First-principles data

Formula & Case & Functional & Remark & Result \\
\hline
*IrF6 + *Si → *IrF5 + *SiF on Ir(111) & - & rev-vdW-DF2 & this method puts whole depositions too far uphill & reaction energy E_rxn, non-interacting separate adsorbates -2.69 eV \\
bare Ru(0001) & reaction Ru(tmm)(CO)3 → C7H5O3Ru* + H* (by C-H scission; Ru(tmm)(CO)3 = tricarbonyl(trimethylenemethane)ruthenium) at a full inhibitor layer of 1,3-dimethylimidazol-2-ylidene (bound by IMe → C5H7N2* + ½ H2; 3.8 per nm²), less one molecule per cell,, 1.57 nm² cell & rev-vdW-DF2//r2SCAN+rVV10 & not checked against measurements & reaction energy before product desorption, relative to the separated reactants -0.66 eV \\
methylated amorphous SiO2 (a model of SiOCH), with 2.8 Si-CH3 and 1.4 OH per nm² & reaction SiMe3(NHSiMe3) → hmds* + H* (by N-H scission, opening one of the surface's Si-O bonds; SiMe3(NHSiMe3) = hexamethyldisilazane), 1.45 nm² cell & optB88-vdW//r2SCAN+rVV10 & not checked against measurements; one patch of a glass that a learned potential made; the slab may have a lower form & reaction energy before product desorption, relative to the separated reactants 0.78 eV \\
NH3* → NH2* + H* on Mo(110) precovered with 10.7 O/nm² & slab cell with a surface area of 1.12 nm² & rev-vdW-DF2 & not checked against measurements; the layer rearranges into a lower form than its reference; the layer has a lower arrangement that the search missed & reaction energy E_rxn, non-interacting separate adsorbates -0.29 eV \\
reaction cyclo[CH2CH2CH2CHCHCH]* → chd* + H* on Ru/Si-terminated CsCl-type RuSi(110) & chd: 1,3-cyclohexadiene & r2SCAN+rVV10//rev-vdW-DF2 & not checked against measurements & reaction energy E_rxn, non-interacting separate adsorbates -0.07 eV \\
BH3* + Cl* → BH2* + HCl* on Rh(111) (4.0 Cl/nm² precoverage) & slab cell with a surface area of 1.01 nm² & RPBE//rev-vdW-DF2 & not checked against measurements; an adsorbed state may be short-lived & reaction energy E_rxn, non-interacting separate adsorbates 0.81 eV \\
amorphous HfO2 with 6.7 OH/nm² & reaction MoO2Cl2 → MoO2Cl* + Cl* at a full inhibitor layer of acetylacetone (enol) (bound by Hacac + OH* → C5H7O2* + H2O; 3.3 per nm²), in-plane cell area 1.19 nm² & rev-vdW-DF2//r2SCAN+rVV10 & not checked against measurements; a surface atom is drawn up, over an unknown barrier; one patch of a glass that a learned potential made & reaction energy before product desorption, relative to the separated reactants -0.12 eV \\
2×1-reconstructed Si(100) with both atoms of each dimer terminated by one H apiece & reaction PH2(tBu) → PH2* + tBu* (opening one of the surface's Si-Si bonds; PH2(tBu) = (tert-butyl)phosphine), in-plane cell area 1.18 nm² & r2SCAN+rVV10 & not checked against measurements & annealed-surface reaction energy, separated reactants to adsorbed products -0.16 eV \\
fluorine transfer from TiNF* to the N/Ti-terminated TiN(100) surface to give TiN* and F* & - & optB88-vdW//rev-vdW-DF2 & this method puts whole depositions too far uphill & reaction energy E_rxn, non-interacting separate adsorbates 0.97 eV \\